DFT results

When the interstitial-interstitial H–O complex in Nb (Im-3m) (supercell with 108 lattice sites) is calculated with r²SCAN (remark: not checked against measurements; only an order of magnitude, with no vibrational entropy), the log₁₀ K_pair at 100 °C (dilute-limit equilibrium ratio of pair concentration to the product of isolated-solute concentrations, all per host atom) is 1.1 and the log₁₀ K_pair at 400 °C (dilute-limit equilibrium ratio of pair concentration to the product of isolated-solute concentrations, all per host atom) is 0.8. We ran PBEsol on rescaled r2SCAN geometries on the F(off-centre, vacant Ru site)–S(Ru site) pair in Ru (P63/mmc) (supercell with 96 lattice sites) (remark: not checked against measurements; may include binding to the vacancy beside F; the two sharing one site, which wasn't tried, may be lower; the interaction reaches far, so further shells and periodic images may matter; only an order of magnitude, with no vibrational entropy) and found that its log₁₀ K_pair at 100 °C (dilute-limit equilibrium ratio of pair concentration to the product of isolated-solute concentrations, all per host atom) is 18.3 and its log₁₀ K_pair at 400 °C (dilute-limit equilibrium ratio of pair concentration to the product of isolated-solute concentrations, all per host atom) is 10.2.